Computed values

Calculations on fluorite-type copper dialuminide with DFT-HSE06 yield a calculated band gap of 0.00 eV. Measurements on CuAl2 (CuAl2 type, I4/mcm) find a band gap of 0 eV (a metal, no gap).

With DFT-PBEsol, we obtain for K2LuInO4 (space group P2/m) (remark: without LO-TO splitting) a top optical phonon of 504 cm-1.

With PET-OMat-S (machine-learned potential), we obtain for hexagonal AsCHfTi (space group #187) a volume of 14.7 Å³/atom.

Calculations on hexagonal AgGeTi₆ (space group #187) with HISS yield a calculated band gap of 0.00 eV.

Calculations on trigonal ordered Mg₀.₂₅Zn₀.₇₅O (space group #156) (+1.5% strain applied along the [0001] axis) with DFT-r2SCAN yield a mean transverse strain of -0.516 %.

With HSE12s, we obtain for rhombohedral I₆SnZr (space group #148) a calculated band gap of 1.68 eV.

Calculations on trigonal Al₂BaHg₂Mg (space group #164) with BEEF-vdW yield an energy of formation of -0.13 eV/atom.

With DFT-HSE06, we obtain for trigonal Al₂C₂NbTi₃ (space group #156) an energy of formation of -0.83 eV/atom.